Computed values

According to r2SCAN ΔSCF, a vacancy of O next to a vacancy of O in InGaZnO4 (P2/m) (Ga and Zn ordered in rows, charge 0, on the O site with 2 Ga at 1.88 to 2.15 Å and 2 Zn at 1.97 Å, atom: Zn with 4 O at 2.01 to 2.26 Å, 1.7 Å from the defect) (remark: such values missed their lab check, which had only other elements) has a Zn 2p core-electron binding energy shift (ΔCEBE) relative to the pristine lattice of 0.22 eV, an initial-state Zn 2p binding-energy shift with respect to the pristine crystal of 0.81 eV and a final-state contribution to the Zn 2p core-level shift relative to the perfect crystal of -0.59 eV.